1. BaAg4Zn4 (space group I4/m): PET-MAD-S 1.6 (machine-learned potential) minimum optical phonon frequency ω_min at the Γ point (imaginary modes negative) 25.05 cm^-1